Q: What does r2SCAN give for Ga1 Ge1 Mg1 N3 in Cm?
A: The V/N is 11.6 Å^3/atom.

Task: estimate the r2SCAN result for Cs1 Rh28 Te4 in P4/mmm.
Answer: V/N 18.2 Å^3/atom

Q: What does r2SCAN give for Mn1 Na3 O4 in Pmn2_1?
A: The V/N is 14.5 Å^3/atom.

Q: What does r2SCAN give for C2 N2 Re5 in P6_3mc (ISPIN = 1)?
A: The V/N is 11.0 Å^3/atom.